First-principles data

orthorhombic Na2NiO2 in #71 ((100) plane strained biaxially by -1.5%, remaining dimensions unchanged) was studied in DFT (PBEsol), where its calculated band gap equals 0.58 eV.
Within r2SCAN meta-GGA, monoclinic Ge2Si4V2W in #12 is found to have a calculated band gap of 0.00 eV.
Within HSE06 hybrid DFT, monoclinic Au3CuMg2Zn10 in #8 is found to have a calculated band gap of 0.00 eV.
Within r2SCAN meta-GGA, tetragonal Au2GaSc3 in #123 is found to have a calculated band gap of 0.00 eV.
Within M05, ScGeIO6 in P312 (on the lattice of ScPbIO6) is found to have a calculated band gap of 4.33 eV.
Within DFT (PBEsol), rhombohedral Al3Bi7In2Tl2 in #160 is found to have a calculated band gap of 0.00 eV.
Within HSE06 hybrid DFT, orthorhombic CuMg2S4Sc in #25 is found to have a calculated band gap of 1.77 eV.
tetragonal Ge2O8TiZr in #82 ((001) plane strained biaxially by +2.4%, remaining dimensions unchanged) was studied in HSE06 hybrid DFT, where its calculated band gap equals 4.02 eV.